Computed values

SnVS4 in P3m1 | r2SCAN | magnetization M 0.17 μB per atom
tantalum(IV) selenide (TaSe2) in P63/mmc | vdW-DF-cx (remark: doubtful: it includes the strain energy of another functional's geometry) | formation energy -0.82 eV per atom
Cr4PrC4 in P42/n | PBE | formation energy 0.02 eV per atom
PdPt6Li in P4/mmm, -3% uniaxial strain along [001] | PBE | unit cell dimension a 3.958 angstrom | c 7.629 angstrom | density ρ 17.84 g/cc | mean NN distance 2.727 angstrom | minimum distance from Li to its nearest neighbors 2.705 angstrom | distance from lithium to the furthest atom in its first coordination sphere 2.799 angstrom
HfCl4 in P2/c, +0.75% biaxial strain in the (001) plane | PBE0@PBE | theoretical bandgap energy 6.22 eV
Cd5SSe2Te2 in R3m | PBEsol | average volume per atom 29.7 Å³/atom
Sn8AuCo in C222 | LDA (VWN) | density of states N(E) averaged over approximately E_F ± 0.2 eV 0.388 states/eV per atom
NaPt3Al in P6/mmm, -2% uniaxial strain along [0001] | TPSS (remark: doubtful) | density of states N(E) averaged over approximately E_F ± 0.2 eV 0.323 states/eV per atom
Y2GaN3 in P3m1 | MACE-MPA-0 (machine-learned potential) | average volume per atom 16.3 Å³/atom
Cu6Ni2Pt3Co in Pmm2, +2.4% biaxial strain in the (100) plane | PET-OMat-S (machine-learned potential) | average volume per atom 13.0 Å³/atom
Pr2CN2O2 in P-3m1, +0.75% uniaxial strain along [11-20] | PBEsol | average lateral strain -0.211 %
ordered Ge0.625Si0.375 in P3m1, +3.6% uniaxial strain along [1-100], other dimensions held | PBEsol | theoretical bandgap energy 0.00 eV